Calculated properties

r2SCAN+rVV10 predicts that polar orthorhombic (Pca21) HfO₂ with 75% Zr on the cation sites, the dopants filling adjacent cation planes in turn, normal to the b axis (zero stress, Zr₂₄Hf₈O₆₄ supercell, homogeneous switching with the polar and spacer layers exchanging roles) (remark: this method missed its lab check; another path to the same state is lower; real films switch at far lower fields) has an intrinsic coercive field from the maximum slope of the switching path, forward of 17.4 MV/cm and an Ec,int from the path's maximum slope, backward direction of 17.3 MV/cm. r2SCAN+rVV10 gives polar orthorhombic (Pca21) ZrO2 with La on 3.12% of the cation sites, Y on 3.12% of the cation sites and compensating vacancies on 1.56% of the O sites (stress-free, one quasi-random Zr30LaYO63 cell, uniform polarization reversal with oxygen crossing the cation planes, through Pbcm) (remark: this method missed its lab check; real films switch at far lower fields) an intrinsic coercive field from the maximum slope of the switching path, forward of 14.0 MV/cm and an Ec,int from the path's maximum slope, backward direction of 14.4 MV/cm. PBEsol gives polar orthorhombic (Pca21) Hf₀.₅Zr₀.₅O₂ with Ti on 6.25% of the cation sites ((111)-oriented film at +2% epitaxial strain, biaxial, one Hf₁₅Zr₁₅Ti₂O₆₄ special quasirandom structure, uniform switching in which polar layers become spacers and vice versa) (remark: the same calculation in r2SCAN+rVV10 missed its lab check; another path to the same state is lower; real films switch at far lower fields) an intrinsic coercive field from the maximum slope of the switching path, forward of 11.4 MV/cm and an Ec,int from the path's maximum slope, backward direction of 11.6 MV/cm. r2SCAN+rVV10 gives w-Al₀.₆₇Sc₀.₃₃N:La with La at 16.7% of cation sites (uniform switching path through layered-hexagonal, (0001) film, ε_biax = -1%, one quasirandom Al₂₄Sc₁₆La₈N₄₈ cell) (remark: this method missed its lab check; real films switch at far lower fields) an intrinsic coercive field from the maximum slope of the switching path, forward of 29.2 MV/cm and an Ec,int from the path's maximum slope, backward direction of 27.4 MV/cm. PBEsol gives charge-compensated Al/Ce co-doped polar orthorhombic Hf₀.₅Zr₀.₅O₂ (Pca2_1) with Al on 6.25% and Ce on 3.12% of cation sites and vacancies on 1.56% of O sites (unstressed, one Zr₁₅Hf₁₄Al₂CeO₆₃ SQS, uniform polarization inversion, polar → tetragonal → reversed polar) (remark: the same calculation in r2SCAN+rVV10 missed its lab check; the tetragonal structure is distorted; real films switch at far lower fields) an intrinsic coercive field from the maximum slope of the switching path, forward of 10.8 MV/cm and an Ec,int from the path's maximum slope, backward direction of 9.0 MV/cm. LDA gives vacancy-compensated Ca-doped Pca2₁ HfO₂, Ca on 3.12% of cation sites and vacancies on 1.56% of O sites (film orientation (111), biaxial strain -1%, one Hf₃₁CaO₆₃ SQS, switching path: uniform, via Pbcm, oxygen through the cation planes) (remark: the same calculation in r2SCAN+rVV10 missed its lab check; real films switch at far lower fields) an intrinsic coercive field from the maximum slope of the switching path, forward of 21.5 MV/cm and an Ec,int from the path's maximum slope, backward direction of 19.9 MV/cm. r²SCAN gives polar orthorhombic (Pca21) Hf₀.₅Zr₀.₅O₂ with Sn on 6.25% of the cation sites (unstressed, one Hf₁₅Zr₁₅Sn₂O₆₄ SQS, uniform polarization inversion, polar → tetragonal → reversed polar) (remark: the same calculation in r2SCAN+rVV10 missed its lab check; real films switch at far lower fields) an intrinsic coercive field from the maximum slope of the switching path, forward of 15.1 MV/cm and an Ec,int from the path's maximum slope, backward direction of 14.2 MV/cm. LDA predicts that charge-compensated La/Ti co-doped polar orthorhombic Hf₀.₅Zr₀.₅O₂ (Pca2_1) with La on 12.5% and Ti on 6.25% of cation sites and vacancies on 3.12% of O sites (fully relaxed at zero stress, one Hf₁₃Zr₁₃La₄Ti₂O₆₂ special quasirandom structure, uniform switching path that exchanges the polar and spacer layers) (remark: the same calculation in r2SCAN+rVV10 missed its lab check; includes an atom's hop to another site; real films switch at far lower fields) has an intrinsic coercive field from the maximum slope of the switching path, forward of 9.5 MV/cm and an Ec,int from the path's maximum slope, backward direction of 3.8 MV/cm. PBEsol gives polar orthorhombic (Pca21) HfO₂ with Ce on 6.25% of the cation sites (film orientation (001), biaxial strain -2%, one Hf₃₀Ce₂O₆₄ SQS, switching path: uniform, via Pbcm, oxygen through the cation planes) (remark: the same calculation in r2SCAN+rVV10 missed its lab check; real films switch at far lower fields) an intrinsic coercive field from the maximum slope of the switching path, forward of 20.3 MV/cm and an Ec,int from the path's maximum slope, backward direction of 20.2 MV/cm. r²SCAN gives polar orthorhombic (Pca21) Hf0.5Zr0.5O2 with Ce on 9.38% of the cation sites (stress-free, one quasi-random Zr15Hf14Ce3O64 cell, uniform polarization reversal through the tetragonal structure) (remark: the same calculation in r2SCAN+rVV10 missed its lab check; real films switch at far lower fields) an intrinsic coercive field from the maximum slope of the switching path, forward of 10.7 MV/cm and an Ec,int from the path's maximum slope, backward direction of 10.3 MV/cm. r2SCAN+rVV10 gives w-AlN:Er with Er at 16.7% of cation sites (zero stress, single Al₄₀Er₈N₄₈ SQS, homogeneous polarization switching via the nonpolar h-BN-like phase) (remark: this method missed its lab check; real films switch at far lower fields) an intrinsic coercive field from the maximum slope of the switching path, forward of 27.0 MV/cm and an Ec,int from the path's maximum slope, backward direction of 26.7 MV/cm. r²SCAN predicts that wurtzite AlN with Sc on 25% of the cation sites ((0001) film at 0% biaxial strain, one quasi-random Al36Sc12N48 cell, uniform polarization reversal through the layered hexagonal structure) (remark: the same calculation in r2SCAN+rVV10 missed its lab check; real films switch at far lower fields) has an intrinsic coercive field from the maximum slope of the switching path, forward of 27.8 MV/cm and an Ec,int from the path's maximum slope, backward direction of 27.3 MV/cm. PBEsol gives w-GaN:Sc with Sc at 29.2% of cation sites (zero stress, single Ga₃₄Sc₁₄N₄₈ SQS, homogeneous polarization switching via the nonpolar h-BN-like phase) (remark: the same calculation in r2SCAN+rVV10 missed its lab check; real films switch at far lower fields) an intrinsic coercive field from the maximum slope of the switching path, forward of 21.1 MV/cm and an Ec,int from the path's maximum slope, backward direction of 21.1 MV/cm. LDA predicts that polar orthorhombic (Pca21) ZrO2 with Ca on 3.12% of the cation sites and compensating vacancies on 1.56% of the O sites ((001) film at +1% biaxial strain, one quasi-random Zr31CaO63 cell, uniform polarization reversal through the tetragonal structure) (remark: the same calculation in r2SCAN+rVV10 missed its lab check; real films switch at far lower fields) has an intrinsic coercive field from the maximum slope of the switching path, forward of 7.8 MV/cm and an Ec,int from the path's maximum slope, backward direction of 6.0 MV/cm. LDA predicts that polar orthorhombic (Pca21) ZrO2 with Ti on 6.25% of the cation sites ((111) film at -2% biaxial strain, one quasi-random Zr30Ti2O64 cell, uniform polarization reversal through the tetragonal structure) (remark: the same calculation in r2SCAN+rVV10 missed its lab check; real films switch at far lower fields) has an intrinsic coercive field from the maximum slope of the switching path, forward of 9.7 MV/cm and an Ec,int from the path's maximum slope, backward direction of 10.3 MV/cm. LDA predicts that Hf₀.₅Zr₀.₅O₂ (Pca2₁) ((001)-oriented film at 0% epitaxial strain, biaxial, one Hf₁₆Zr₁₆O₆₄ special quasirandom structure, uniform switching in which polar layers become spacers and vice versa) (remark: the same calculation in r2SCAN+rVV10 missed its lab check; real films switch at far lower fields) has an intrinsic coercive field from the maximum slope of the switching path, forward of 14.7 MV/cm and an Ec,int from the path's maximum slope, backward direction of 14.7 MV/cm. PBEsol predicts that charge-compensated Al/Ga co-doped polar orthorhombic ZrO₂ (Pca2_1) with Al on 6.25% and Ga on 6.25% of cation sites and vacancies on 3.12% of O sites (zero pressure, single Zr₂₈Al₂Ga₂O₆₂ SQS realization, uniform (no nucleation or domain walls) switching via Pbcm with through-plane O displacement past the cations) (remark: the same calculation in r2SCAN+rVV10 missed its lab check; the polar phase is strongly distorted; includes an atom's hop to another site; real films switch at far lower fields) has an intrinsic coercive field from the maximum slope of the switching path, forward of 19.4 MV/cm and an Ec,int from the path's maximum slope, backward direction of 12.3 MV/cm. r²SCAN predicts that w-GaN:Y with Y at 33.3% of cation sites (uniform switching path through layered-hexagonal, (0001) film, ε_biax = +2%, one quasirandom Ga₃₂Y₁₆N₄₈ cell) (remark: the same calculation in r2SCAN+rVV10 missed its lab check; real films switch at far lower fields) has an intrinsic coercive field from the maximum slope of the switching path, forward of 23.8 MV/cm and an Ec,int from the path's maximum slope, backward direction of 24.0 MV/cm. r²SCAN gives charge-compensated Al/Y co-doped polar orthorhombic Hf₀.₅Zr₀.₅O₂ (Pca2_1) with Al on 6.25% and Y on 6.25% of cation sites and vacancies on 3.12% of O sites (zero pressure, single Hf₁₄Zr₁₄Al₂Y₂O₆₂ SQS realization, uniform (no nucleation or domain walls) switching via Pbcm with through-plane O displacement past the cations) (remark: the same calculation in r2SCAN+rVV10 missed its lab check; real films switch at far lower fields) an intrinsic coercive field from the maximum slope of the switching path, forward of 15.7 MV/cm and an Ec,int from the path's maximum slope, backward direction of 17.6 MV/cm. PBEsol predicts that Hf₀.₂₅Zr₀.₇₅O₂, polar orthorhombic Pca21 structure, O sublattice 3.12% vacant with no charge compensation (zero pressure, single Zr₂₄Hf₈O₆₂ SQS realization, uniform (no nucleation or domain walls) switching via Pbcm with through-plane O displacement past the cations) (remark: the same calculation in r2SCAN+rVV10 missed its lab check; real films switch at far lower fields) has an intrinsic coercive field from the maximum slope of the switching path, forward of 13.8 MV/cm and an Ec,int from the path's maximum slope, backward direction of 13.5 MV/cm. r²SCAN gives vacancy-compensated Sr-doped Pca2₁ ZrO₂, Sr on 3.12% of cation sites and vacancies on 1.56% of O sites (ε = +1% (biaxial), (111) film, Zr₃₁SrO₆₃ SQS supercell, uniform P reversal along the tetragonal-mediated path) (remark: the same calculation in r2SCAN+rVV10 missed its lab check; real films switch at far lower fields) an intrinsic coercive field from the maximum slope of the switching path, forward of 7.8 MV/cm and an Ec,int from the path's maximum slope, backward direction of 3.8 MV/cm. r²SCAN predicts that ZrO₂ (Pca2₁) ((001) thin film, -3% biaxial misfit strain, collective polarization reversal passing through the tetragonal structure) (remark: the same calculation in r2SCAN+rVV10 missed its lab check; real films switch at far lower fields) has an intrinsic coercive field from the maximum slope of the switching path, forward of 12.4 MV/cm and an Ec,int from the path's maximum slope, backward direction of 12.4 MV/cm. r²SCAN gives polar orthorhombic (Pca21) Hf0.5Zr0.5O2 with Gd on 6.25% of the cation sites, Si on 3.12% of the cation sites and compensating vacancies on 1.56% of the O sites (stress-free, one quasi-random Zr15Hf14Gd2SiO63 cell, uniform polarization reversal with the polar and spacer layers swapping roles) (remark: the same calculation in r2SCAN+rVV10 missed its lab check; includes an atom's hop to another site; real films switch at far lower fields) an intrinsic coercive field from the maximum slope of the switching path, forward of 7.2 MV/cm and an Ec,int from the path's maximum slope, backward direction of 4.3 MV/cm. LDA predicts that vacancy-compensated Zn-doped Pca2₁ Hf₀.₅Zr₀.₅O₂, Zn on 6.25% of cation sites and vacancies on 3.12% of O sites (unstressed, one Hf₁₅Zr₁₅Zn₂O₆₂ SQS, uniform polarization inversion, polar → tetragonal → reversed polar) (remark: the same calculation in r2SCAN+rVV10 missed its lab check; real films switch at far lower fields) has an intrinsic coercive field from the maximum slope of the switching path, forward of 9.4 MV/cm and an Ec,int from the path's maximum slope, backward direction of 7.1 MV/cm. r2SCAN+rVV10 gives GaN (wurtzite), Ca content 25% and Zr content 25% of cation sites (zero stress, single Ga₂₄Ca₁₂Zr₁₂N₄₈ SQS, homogeneous polarization switching via the nonpolar h-BN-like phase) (remark: this method missed its lab check; real films switch at far lower fields) an intrinsic coercive field from the maximum slope of the switching path, forward of 11.6 MV/cm and an Ec,int from the path's maximum slope, backward direction of 13.2 MV/cm. LDA gives polar orthorhombic (Pca21) Hf0.5Zr0.5O2 with Nb on 6.25% of the cation sites and N on 3.12% of the anion sites (stress-free, one quasi-random Hf15Zr15Nb2O62N2 cell, uniform polarization reversal through the tetragonal structure) (remark: the same calculation in r2SCAN+rVV10 missed its lab check; real films switch at far lower fields) an intrinsic coercive field from the maximum slope of the switching path, forward of 12.8 MV/cm and an Ec,int from the path's maximum slope, backward direction of 14.1 MV/cm. r2SCAN+rVV10 gives cation-codoped polar orthorhombic ZrO₂ containing Ga (6.25% of cation sites) and Nb (6.25% of cation sites) (zero pressure, single Zr₂₈Ga₂Nb₂O₆₄ SQS realization, uniform (no nucleation or domain walls) switching via Pbcm with through-plane O displacement past the cations) (remark: this method missed its lab check; real films switch at far lower fields) an intrinsic coercive field from the maximum slope of the switching path, forward of 12.6 MV/cm and an Ec,int from the path's maximum slope, backward direction of 11.9 MV/cm. r²SCAN predicts that vacancy-compensated Sc-doped Pca2₁ ZrO₂, Sc on 6.25% of cation sites and vacancies on 1.56% of O sites ((111)-oriented film at +1% epitaxial strain, biaxial, one Zr₃₀Sc₂O₆₃ special quasirandom structure, uniform switching in which polar layers become spacers and vice versa) (remark: the same calculation in r2SCAN+rVV10 missed its lab check; real films switch at far lower fields) has an intrinsic coercive field from the maximum slope of the switching path, forward of 7.4 MV/cm and an Ec,int from the path's maximum slope, backward direction of 6.6 MV/cm. LDA predicts that ZrO₂ in the polar orthorhombic Pca2_1 structure with Ta replacing 12.5% of the cations and 3.12% of the cation sites left empty for charge compensation (fully relaxed at zero stress, one Zr₂₇Ta₄O₆₄ special quasirandom structure, uniform switching path that exchanges the polar and spacer layers) (remark: the same calculation in r2SCAN+rVV10 missed its lab check; real films switch at far lower fields) has an intrinsic coercive field from the maximum slope of the switching path, forward of 7.6 MV/cm and an Ec,int from the path's maximum slope, backward direction of 9.1 MV/cm. PBEsol predicts that polar orthorhombic (Pca21) Hf₀.₅Zr₀.₅O₂ with Ge on 6.25% of the cation sites (film orientation (001), biaxial strain -2%, one Hf₁₅Zr₁₅Ge₂O₆₄ SQS, switching path: uniform, via Pbcm, oxygen through the cation planes) (remark: the same calculation in r2SCAN+rVV10 missed its lab check; real films switch at far lower fields) has an intrinsic coercive field from the maximum slope of the switching path, forward of 13.7 MV/cm and an Ec,int from the path's maximum slope, backward direction of 14.2 MV/cm. LDA gives vacancy-compensated Be-doped Pca2₁ ZrO₂, Be on 6.25% of cation sites and vacancies on 3.12% of O sites (zero pressure, single Zr₃₀Be₂O₆₂ SQS realization, uniform (no nucleation or domain walls) switching via Pbcm with through-plane O displacement past the cations) (remark: the same calculation in r2SCAN+rVV10 missed its lab check; real films switch at far lower fields) an intrinsic coercive field from the maximum slope of the switching path, forward of 18.0 MV/cm and an Ec,int from the path's maximum slope, backward direction of 21.1 MV/cm. PBEsol gives Sc-substituted wurtzite AlN (16.7% of all cation sites) with substitution limited to every second c-plane cation layer (stress: 0, cell: Al₄₀Sc₈N₄₈, polarization switching: homogeneous, path: via layered hexagonal) (remark: the same calculation in r2SCAN+rVV10 missed its lab check; real films switch at far lower fields) an intrinsic coercive field from the maximum slope of the switching path, forward of 18.9 MV/cm and an Ec,int from the path's maximum slope, backward direction of 19.0 MV/cm.